Simulation summary

Q: What does rVV10 give for Ag₅BiMg₄ (space group No. 123) (remark: doubtful)?
A: The density of states within about 0.4 eV of the Fermi energy is 0.278 states/eV per atom.

Q: What does DFT-PBEsol give for CuPd₃Y₄ (space group No. 25)?
A: The density of states within about 0.4 eV of the Fermi energy is 0.674 states/eV per atom.

Task: estimate the DFT-r2SCAN result for Ni₃O₄ (space group No. 65) (remark: not the ground state; doubtful).
Answer: density of states within about 0.4 eV of the Fermi energy 0.823 states/eV per atom

Task: estimate the DFT-r2SCAN result for Si substituting for Ga (site 1 of 2) in MnRu4FeGa2 (space group P4/mmm) (1 in 8).
Answer: density of states within about 0.4 eV of the Fermi energy 0.607 states/eV per atom, net spin magnetisation per cell 22.39 μ_B and maximum atom-resolved spin moment 3.174 μ_B

Task: estimate the DFT-PBEsol result for Pd3PtCd2 (space group P4/mmm).
Answer: density of states within about 0.4 eV of the Fermi energy 0.765 states/eV per atom, arithmetic mean of the Voigt and Reuss shear moduli 56.74 GPa, E_Hill 152.9 GPa, c11 231.6 GPa, c12 110.2 GPa and c13 153.4 GPa

Task: estimate the vdW-DF-cx result for a Sb-on-Cu substitution (SbCu) in Cu₃O₄Sr (space group No. 223) (substituted fraction x = 1/12).
Answer: density of states within about 0.4 eV of the Fermi energy 0.416 states/eV per atom

Q: What does DFT-r2SCAN give for a Pt-on-Au substitution (PtAu) (site 1 of 3) in Au₄Ba₃ (space group No. 148) (substituted fraction x = 1/16)?
A: The density of states within about 0.4 eV of the Fermi energy is 0.517 states/eV per atom.

Task: estimate the DFT-HSE06 result for BaCu2Si (space group R-3m).
Answer: density of states within about 0.4 eV of the Fermi energy 0.321 states/eV per atom

Q: What does DFT-HSE06 give for a Pt-on-Hf substitution (PtHf) in Hf₂Si (space group No. 140) (substituted fraction x = 1/16)?
A: The density of states within about 0.4 eV of the Fermi energy is 0.415 states/eV per atom.

Q: What does DFT-r2SCAN give for neutral Bi on the Te site (BiTe) (site 2 of 2) in Ag₅BiTe₆ (space group No. 12) (36 atoms/cell) (remark: doubtful: the cells may differ in a second way, such as a distortion that only some of them made, so their differences needn't come from the stated change)?
A: The density of states within about 0.4 eV of the Fermi energy is 0.465 states/eV per atom.

Task: estimate the HSEsol+SOC result for a neutral O vacancy defect (VO) (3-fold site) in O₄WY (space group No. 65) (24 atoms/cell).
Answer: density of states within about 0.4 eV of the Fermi energy 0.118 states/eV per atom

Task: estimate the r2SCAN+D3(BJ) result for HfSTe₇Zr₃ (space group No. 156).
Answer: density of states within about 0.4 eV of the Fermi energy 0.223 states/eV per atom

Task: estimate the r2SCAN+rVV10 result for Cu₄Hf₂Si₄Ti (space group No. 12).
Answer: density of states within about 0.4 eV of the Fermi energy 0.411 states/eV per atom

Task: estimate the HISS result for a Hf-on-vanadium substitution (Hf_V) (site 2 of 4) in Nb₃V₈Zr (space group No. 156) (substituted fraction x = 1/24).
Answer: density of states within about 0.4 eV of the Fermi energy 0.794 states/eV per atom

Q: What does rMS-RPBEl give for a neutral Sr-on-Ca antisite (next to 4 Au, 8 Ca and 1 Sr) in SrCa2Au (space group P4mm) (32-atom cell)?
A: The density of states within about 0.4 eV of the Fermi energy is 0.830 states/eV per atom.

Q: What does DFT-HSE06 give for a Cu-on-Ni substitution (CuNi) in NiRuW₂ (space group No. 123) (substituted fraction x = 1/8) (remark: doubtful: the average over energy may be far from the value at the Fermi level itself, and can even change the other way)?
A: The density of states within about 0.4 eV of the Fermi energy is 0.405 states/eV per atom.

Q: What does DFT (LDA) give for a neutral Cu vacancy (next to 1 Au, 1 Cu and 6 Sn) in CoAu2Cu3Sn6 (space group P3m1) (36-atom cell)?
A: The density of states within about 0.4 eV of the Fermi energy is 0.464 states/eV per atom.

Task: estimate the GAM result for Mo₂N₃Ta (space group No. 162).
Answer: density of states within about 0.4 eV of the Fermi energy 0.450 states/eV per atom

Task: estimate the r2SCAN+rVV10 result for a neutral H interstitial in MnNi6Zn (space group P-6m2) (24-atom cell).
Answer: density of states within about 0.4 eV of the Fermi energy 0.698 states/eV per atom, spin polarization ratio near the Fermi energy -46.91 %, net spin magnetisation per cell 20.6 μ_B and maximum atom-resolved spin moment 3.614 μ_B

Task: estimate the HSEsol result for a neutral Ni interstitial in Ti6NiBi2 (space group P31m) (27-atom cell).
Answer: density of states within about 0.4 eV of the Fermi energy 0.545 states/eV per atom

Task: estimate the DFT-r2SCAN result for a Mo-on-vanadium substitution (Mo_V) in a sheet of Se₅V (substituted fraction x = 1/6) (remark: doubtful).
Answer: density of states within about 0.4 eV of the Fermi energy 0.318 states/eV per atom

Q: What does DFT-PBEsol give for Al₃Ni₅ (space group No. 65)?
A: The density of states within about 0.4 eV of the Fermi energy is 0.459 states/eV per atom.

Task: estimate the DFT-r2SCAN result for Pb substituting for Ag in HfZrAg (space group P4/nmm) (1 in 8).
Answer: density of states within about 0.4 eV of the Fermi energy 0.851 states/eV per atom

Q: What does optB88-vdW give for neutral Pd on the Ge site (PdGe) (site 2 of 3) in Ge₄Pd₃RhY₂ (space group No. 115) (40 atoms/cell)?
A: The density of states within about 0.4 eV of the Fermi energy is 0.517 states/eV per atom.

Q: What does DFT-PBEsol give for a Zr-on-Al substitution (ZrAl) in Al₂Pd (space group No. 225) (substituted fraction x = 1/16)?
A: The density of states within about 0.4 eV of the Fermi energy is 0.438 states/eV per atom.

Task: estimate the DFT-r2SCAN result for a Pt-on-Cu substitution (PtCu) (next to 2 Cu and 4 Zn) in Ba₂Cu₄Zn₅ (space group No. 12) (25% Pt substitution).
Answer: density of states within about 0.4 eV of the Fermi energy 0.409 states/eV per atom

Task: estimate the DFT (LDA) result for a neutral O interstitial in BaYCuNiO5 (space group P4mm) (36-atom cell).
Answer: density of states within about 0.4 eV of the Fermi energy 0.451 states/eV per atom

Task: estimate the DFT (LDA) result for neutral Ti on the Mo site (TiMo) (next to 5 S and 1 Se) in MoS₂Se₂Ti (space group No. 6) (24 atoms/cell).
Answer: density of states within about 0.4 eV of the Fermi energy 0.465 states/eV per atom

Task: estimate the DFT-PBEsol result for C₂Si₃ (space group No. 44).
Answer: density of states within about 0.4 eV of the Fermi energy 0.095 states/eV per atom

Task: estimate the DFT-PBEsol result for a Sn-on-Ga substitution (SnGa) (3-fold site) in CoGa₅Sm (space group No. 123) (substituted fraction x = 1/20) (remark: not the ground state).
Answer: density of states within about 0.4 eV of the Fermi energy 1.246 states/eV per atom, spin polarization ratio near the Fermi energy 73.39 %, net spin magnetisation per cell 22.71 μ_B and maximum atom-resolved spin moment 5.439 μ_B

Q: What does rMS-RPBEl give for AlAs₂Ga₃N₂ (space group No. 6)?
A: The density of states within about 0.4 eV of the Fermi energy is 0.116 states/eV per atom.

Task: estimate the DFT-r2SCAN result for SnTi₆Zn (space group No. 200).
Answer: density of states within about 0.4 eV of the Fermi energy 1.269 states/eV per atom